DFT results

* Pm-3m KZnF3(100) on Pm-3m PbTiO3(100): r²SCAN+rVV10 work of separation 1.62 J/m², shortest distance across 2.08 Å, interface dipole -1.96 eV